DFT results

With r2SCAN ΔSCF on r2SCAN+rVV10 geometries, we obtain for a Cr atom (in C5CrO5; bonded to 5 C, and to N of the surface) of the adsorbed product of the step Cr(CO)6 → Cr(CO)5* + CO on β-Si3N4 (0001) facet functionalized with NH2 at 6.0/nm² and NH at 6.0/nm² (surface concentration Γ = 0.67 nm⁻²) (remark: not checked against measurements; the product may have lower forms; less sure for a transition metal in a compound) a core-level Cr 2p3/2 binding-energy shift (relative to Cr bonded to 6 C in gaseous Cr(CO)6) of -2.65 eV, an initial-state part of the Cr 2p3/2 shift (relative to Cr bonded to 6 C in gaseous Cr(CO)6) of -1.74 eV and a final-state (screening) part of the Cr 2p3/2 shift (relative to Cr bonded to 6 C in gaseous Cr(CO)6) of -0.91 eV.
With r2SCAN ΔSCF on r2SCAN+rVV10 geometries, we obtain for a Cr atom (in C4CrO4; bonded to 4 C, and to 3 Ir of the surface) of reacted Cr(CO)6 (split into C4CrO4 (on Ir), CO2 (with O from the slab, with no bond to the surface) and CO (on Ir)) on p(2×2)-O/Ir(111) (0.25 ML, fcc hollow) (surface concentration Γ = 0.98 nm⁻²) (remark: not checked against measurements; other products may be lower; less sure for a transition metal in a compound) a core-level Cr 2p3/2 binding-energy shift (relative to Cr bonded to 6 C in gaseous Cr(CO)6, after adding the adsorbate-free surface's work function) of -1.89 eV, an initial-state part of the Cr 2p3/2 shift (relative to Cr bonded to 6 C in gaseous Cr(CO)6, after adding the adsorbate-free surface's work function) of 0.69 eV and a final-state (screening) part of the Cr 2p3/2 shift (relative to Cr bonded to 6 C in gaseous Cr(CO)6, after adding the adsorbate-free surface's work function) of -2.58 eV.